compound & symmetry & functional & result \\
\hline
C₁₄H₁₃CuN₃OS & P1̄, No. 2 & r²SCAN+rVV10 & magnetisation 0.036 T \\
Bi₂Cd₃Br₂ & P1̄, No. 2 & r²SCAN+rVV10 & energy of formation -0.34 eV per atom \\